| formula | space group | theory | remark | formation enthalpy [eV/atom] | measured |
|---|---|---|---|---|---|
| cubic NaBaCeNbO₆ | F4̄3m, No. 216 | PBEsol | - | -2.9 | - |
| cubic ScPb₂BiO₆ | Fm3̄m, No. 225 | PBEsol | - | -1.7 | - |
| monoclinic PtNi₃GeSi₃ | Pm, No. 6 | LDA | - | -0.6 | - |
| orthorhombic LaGaSb₂ | C222₁, No. 20 | PET-OMat-S (machine-learned potential) | - | -0.7 | - |
| rhombohedral ordered LaGa₀.₅Al₀.₅O₃ | R3̄, No. 148 | PBE | - | -3.0 | - |
| rhombohedral ordered Sn₀.₅Ge₀.₅FI | R3̄m, No. 166 | rev-vdW-DF2 | - | -1.3 | - |
| trigonal Mg₃CdZn₂Te₆ | P3m1, No. 156 | PBE | doubtful: it includes the strain energy of another functional's geometry | -0.6 | - |
| rhombohedral FeAuNi₂ | R3̄m, No. 166 | PBEsol | - | 0.1 | - |
| HfNiGe2Si2 | F222 | PET-OMat-S (machine-learned potential) | - | -0.1 | - |
| hexagonal HfSiC₂ | P6₃mc, No. 186 | PET-OMat-S+D3(BJ) (machine-learned potential) | - | -0.1 | - |
| rhombohedral Li₈TaO₆ | R3̄, No. 148 | r2SCAN | doubtful: it includes the strain energy of another functional's geometry | -2.2 | - |
| trigonal BiSc₂Ga₃N₆ | P3m1, No. 156 | PBE | doubtful: it includes the strain energy of another functional's geometry | -0.6 | - |
| Fe4B3 | C2/c | PBE | doubtful: it includes the strain energy of another functional's geometry | -0.3 | - |
| cubic Zn₃P₂ (trizinc diphosphide) | Ia3̄, No. 206 | r2SCAN | - | -0.2 | Zn3P2 (P42/nmc): formation enthalpy -38 kcal/mol (298 K) |
| tetragonal PrMnCo₈Ge₂ | I4₁/amd, No. 141 | PBE | - | -0.1 | - |
| trigonal LaAgOSe | P3m1, No. 156 | LDA | - | -1.8 | - |